- cubic HfTaMoIr in F-43m, #216: r²SCAN CIE 1976 lightness 78, a* value 4, color parameter b* -6, C* 7